DFT results

rutile SnO2, Pd_Sn center, 6.25% Pd-doped; HSE06; lattice parameter along the a axis 4.740 Å; c-axis length 3.182 Å; mean dopant–neighbour distance over the 6 closest atoms 1.998 Å; volume change per atom -0.816 %
K2TlVSe4 in I-42m, (001) surface, 11.4 Å film; r²SCAN; calculated Eg (direct) 1.163 eV
Mo2VO6 in P4_2/mnm, Va_Mo⁰ center, supercell size: 36 atoms, reference: pure elements; GAM (remark: doubtful: it includes the strain energy of another functional's geometry); formation energy 1.1 eV
Y2NiZnO6(11-20) in R-3, 10.9 Å thick; r2SCAN+rVV10; valence band maximum below the vacuum level 6.6 eV
EuRhAl4Si2 in P4/mmm, Ir_Rh center, 1-in-4 replacement; WC; average DOS within approximately ±0.4 eV of the Fermi level 0.514 states/eV per atom; spin polarisation of the electronic states near the Fermi level 50.71 %; total magnetic moment per cell 27.32 μ_B; maximum atom-resolved spin moment 6.661 μ_B
La2ScInO6(010) in P2_1/c, 8.5 Å thick; r2SCAN+D3(BJ)-ATM; calculated VBM–CBM gap 3.2 eV
Sn2Se3Te in Pmn2_1; r2SCAN+D3(BJ); lattice parameter along the a axis 3.913 Å; b-axis length 6.742 Å; c-axis length 12.66 Å; theoretical density 5.984 g/cm^3; mean NN distance 2.749 Å; mean interlayer spacing ⟨d⟩ 6.331 Å
TaWMoSi6 in I4mm, Ta_W⁰ center, supercell size: 36 atoms, reference: pure elements; HSE06 (remark: doubtful: it includes the strain energy of another functional's geometry); formation energy -0.2 eV
Sr2BiF2(101) in I4/mmm, 15.5 Å thick; HSEsol; calculated VBM–CBM gap 0.0 eV
In6Ga2P2As5Te in Cm, close pair; r²SCAN; calculated E_LUMO − E_HOMO 0.000 eV
Ag4Cu, (001) slab, ~11 Å thick ({103} of the parent tetragonal lattice), outermost Ag replaced by Pd; r²SCAN; average DOS within approximately ±0.2 eV of the Fermi level 0.311 states/eV per atom
Nb2MoN3 in P-6m2, Mo_Nb⁰ center (site 2 of 3), supercell size: 48 atoms, reference: pure elements; MACE-MPA-0 (machine-learned potential); formation energy 2.1 eV
Mo5Se8Te2, Sc substituting for Mo (site 4 of 5) in a sheet, 20% Sc; GGA-PBEsol; work function φ 5.3 eV
CaV2O6 in C2/c, W_V center, 1-in-8 replacement; MS0; total magnetic moment per cell 1.001 μ_B; maximum atom-resolved spin moment 0.916 μ_B
MgTiTa(110) in P4/nmm, 9.2 Å thick; r2SCAN+SOC (remark: doubtful: it includes the strain energy of another functional's geometry); surface formation energy 1.8 J m-2
Cs2NbSBr5 in I4mm, Bi_S center, 1-in-4 replacement; r2SCAN+D3(BJ); total magnetic moment per cell 1 μ_B; maximum atom-resolved spin moment 0.486 μ_B
Sr5Ag3 in Fmmm, Sr_i⁰ center, supercell of 32 atoms, under strontium-rich conditions; AM05 (remark: doubtful: it includes the strain energy of another functional's geometry); formation energy 1.3 eV
TiNi3Al4 in I4/mmm; GGA-PBEsol; magnetic moment 0.1 μB per atom
CaScCuSe3 in Cmcm, Cd substituting for Cu, 1 in 6; GGA-PBEsol; calculated widest gap in the density of states around EF 0.705 eV; calculated E_LUMO − E_HOMO 0.000 eV
MgLu2TiO6 in P2_1/c; SevenNet-l3i5 (machine-learned potential); E_f -3.3 eV/atom
Sc5Zn4Al(110) in P4/mmm, 9.3 Å thick; GGA-PBEsol; work function φ 3.8 eV
Pb2CdTe3(001) in Immm, 19.9 Å thick; HSE06; calculated VBM–CBM gap 0.6 eV
Zn5SeTe4 in I-4m2; PET-MAD-S 1.6 (machine-learned potential); mean atomic volume 27 Å^3/atom
In2Al3PAs4 in Cm, (010) surface, 6.1 Å film; r²SCAN; surface formation energy 0.8 J m-2